Simulation summary

At the MACE-MPA-0 (machine-learned potential) level, MgHfPtZn (F-43m) (-0.75% biaxial strain in the (001) plane) shows a lowest optical phonon frequency at Γ (imaginary shown as negative) of 90.02 cm⁻¹.
According to r2SCAN meta-GGA, tetragonal MgCu$_{2}$SnSe$_{4}$ (No. 82) (shear strain of +3% between the [110] and [001] directions) has a lowest optical phonon frequency at Γ (imaginary shown as negative) of 58.97 cm⁻¹.
At the PET-OMAD-S (machine-learned potential) level, trigonal V$_{2}$Nb$_{4}$C$_{3}$ (No. 164) shows a lowest optical phonon frequency at Γ (imaginary shown as negative) of 39.07 cm⁻¹.
At the GGA-PBEsol level, rhombohedral InGa$_{5}$AlSb$_{7}$ (No. 160) shows a lowest optical phonon frequency at Γ (imaginary shown as negative) of 24.22 cm⁻¹, a κ$_{l}$,avg (300 K) of 12.59 W m-1 K-1, a 300 K lattice thermal conductivity (LTC) transverse to the c axis of 14.14 W m-1 K-1, a κ$_{L}$,c(300 K) of 9.497 W m-1 K-1 and a κ$_{l}$,avg (300 K, no isotope scattering) of 12.77 W m-1 K-1.
According to r2SCAN meta-GGA, SrZnCu2As2 (P-3m1) has a lowest optical phonon frequency at Γ (imaginary shown as negative) of 38.87 cm⁻¹.
At the MACE-MPA-0 (machine-learned potential) level, tetragonal Ba$_{10}$CaLa (No. 139) (under biaxial strain of -2% in the (100) plane) shows a lowest optical phonon frequency at Γ (imaginary shown as negative) of 24.26 cm⁻¹.
At the GGA-PBEsol level, trigonal HfTi$_{2}$C$_{3}$ (No. 156) shows a lowest optical phonon frequency at Γ (imaginary shown as negative) of 113.7 cm⁻¹.
According to SevenNet-0 (machine-learned potential), Ag2ZnSnS4 (I-4) has a lowest optical phonon frequency at Γ (imaginary shown as negative) of 41.28 cm⁻¹.
According to HSE06 hybrid DFT, InAl4SbAs4 (R3m) (-0.5% biaxial strain in the (11-20) plane) has a lowest optical phonon frequency at Γ (imaginary shown as negative) of 40.12 cm⁻¹.
At the GGA-PBEsol level, Al8In (I4/mmm) shows a lowest optical phonon frequency at Γ (imaginary shown as negative) of 79.90 cm⁻¹.
At the r2SCAN meta-GGA level, 2H-BaNiO3 (P63/mmc) shows a lowest optical phonon frequency at Γ (imaginary shown as negative) of 31.79 cm⁻¹, a ⟨ε$_{∞}$⟩ of 5.556 and a directionally averaged long-wavelength refractive index of 2.357.
According to HSE06 hybrid DFT, tetragonal Ir$_{2}$CuZn (No. 99) has a lowest optical phonon frequency at Γ (imaginary shown as negative) of 109.6 cm⁻¹.
According to GGA-PBEsol, hexagonal KNbS$_{2}$ (No. 194) has a lowest optical phonon frequency at Γ (imaginary shown as negative) of 53.20 cm⁻¹, a κ$_{l}$,avg (300 K) of 13.06 W m-1 K-1, a 300 K lattice thermal conductivity (LTC) transverse to the c axis of 16.67 W m-1 K-1, a κ$_{L}$,c(300 K) of 5.850 W m-1 K-1 and a κ$_{l}$,avg (300 K, no isotope scattering) of 13.42 W m-1 K-1.
According to GGA-PBEsol, orthorhombic Cd$_{2}$ZnSSe$_{2}$ (No. 44) has a lowest optical phonon frequency at Γ (imaginary shown as negative) of 41.57 cm⁻¹.
According to PET-MAD-S 1.6 (machine-learned potential), trigonal Ba$_{2}$SrSb$_{2}$ (No. 164) has a lowest optical phonon frequency at Γ (imaginary shown as negative) of 61.75 cm⁻¹.
At the PET-OMat-S (machine-learned potential) level, ZrV3P2 (I4mm) shows a lowest optical phonon frequency at Γ (imaginary shown as negative) of 137.8 cm⁻¹.